Computed values

Formula  System  Theory  Remark  Result
H-terminated Si(001)-(2×1) except at the reaction site  reaction CH3* + H* → CH4(g) (recombinative desorption) at neighbouring atoms of two dimers in one row (Si-CH3 and Ge-H), 2.36 nm² supercell  transition-state theory on HSE06-D3(BJ)//r2SCAN+rVV10 with a ωB97M-V cluster correction  r2SCAN+rVV10 missed its lab check on barriers; a state with two lone dangling bonds may have a lower, spin-polarized form  log10 of the rate constant of crossing the barrier in s⁻¹ (400 °C) -9.4; log10 of the rate constant of crossing the barrier in s⁻¹ (600 °C) -4.2; log10 of the rate constant of crossing the barrier in s⁻¹ (800 °C) -0.9; log10 of the rate constant of crossing the barrier in s⁻¹ (1000 °C) 1.3
hydrogen-terminated Si(001)-2×1 surface with SB steps in the non-rebonded configuration  reaction Ge2H6(g) + H* → GeH3* + GeH4(g) (exchange with a surface group; the molecule's Ge atom gives one of its own H atoms to the leaving group, and takes the surface's) at a surface Si atom at a step's edge, 4.73 nm² supercell  transition-state theory on HSE06-D3(BJ)//r2SCAN+rVV10  not checked against measurements  log10 of the rate constant of crossing the barrier in s⁻¹ (from the adsorbed state, 800 °C) 6.1; log10 of the rate constant of crossing the barrier in s⁻¹ (from the adsorbed state, 1000 °C) 7.2
α-cristobalite SiO2(101) with 4.9 single silanols per nm²  reaction O-SiMe3* + NH2 → O-SiMe2(CH2)* + NH3 (hydrogen abstraction by a radical; following O-H* + SiMe3(NMe2) → O-SiMe3* + HNMe2; the grafted Si is bonded to one O of the surface), 1.63 nm² cell  transition-state theory on HSE06-D3(BJ)//r2SCAN+rVV10  not checked against measurements; depends on whether the radical takes a hydrogen bond  log10 of the rate constant of crossing the barrier in s⁻¹ (from the adsorbed state, 300 °C) 8.2; log10 of the rate constant of crossing the barrier in s⁻¹ (from the adsorbed state, 400 °C) 8.9